r2SCAN run on CdHgCs₂F₆ [Fm3̄m, No. 225] finished: magnetization M = 0.00 μB/atom
G0W0 with spin-orbit coupling run on AlInSb₂ [P4̄m2, No. 115] finished: calculated bandgap energy = 1.17 eV